Simulation summary

According to PBE0, Zn3SeTe2 [No. 21] (-0.75% (001) biaxial strain) has a theoretical band gap of 1.88 eV.

According to r2SCAN+rVV10, Ni2Co2RuSi10 [No. 160] has a density of states within about 0.4 eV of the Fermi level of 0.253 states/eV per atom.

According to LDA, CuCo2Ni [I-4m2] has an energy of formation of 0.09 eV/atom.

At the vdW-DF3-opt1 level, Co4WNb5 [No. 123] shows a theoretical band gap of 0.00 eV.

At the MACE-MPA-0 (machine-learned potential) level, Ga2Au3Ni3 [No. 47] shows a bulk modulus of 143 GPa.

At the GGA-PBEsol level, LaLuSc2Se6 [P3m1] (-3% uniaxial strain along [1-100]) shows a mean transverse strain of 1.920 %.

According to WC, Cs2GeClBr3 [Immm] has a mean electron mass of 0.20 m_e.

At the LAK level, Au5W [No. 189] shows a density of states within about 0.2 eV of the Fermi level of 0.549 states/eV per atom.

At the HSEsol level, MgScZr [I4mm] shows a theoretical band gap of 0.00 eV.

At the GW (G₀W₀@r2SCAN) level, ScSiO [No. 166] (lattice parameters set to YSiO values) shows a theoretical band gap of 1.09 eV.

According to PBE0, AlGaFe [No. 107] (pressurized to 6 GPa) has a theoretical smallest direct gap of 2.171 eV.

According to r2SCAN+SOC, Pt2Ag [I4/mmm] has a theoretical band gap of 0.00 eV.

According to GGA-PBEsol, digallium pentatelluride [No. 87] (remark: doubtful) has a mean electron mass of 0.15 m_e.

At the r2SCAN+D3(BJ) level, AlBrI2 [No. 2] shows a volume of 39.3 Å³/atom.

At the GGA-PBEsol level, Zr2LaNaO6 [No. 146] (-0.75% uniaxial strain parallel to [1-100]) (remark: doubtful) shows a hole mass (harmonic mean over directions) of 3.688 m_e.

According to r²SCAN, NiCo2Fe5 [No. 139] (-2% (001) biaxial strain) (remark: doubtful) has an energy relative to the unstrained cell of 7.944 meV/atom.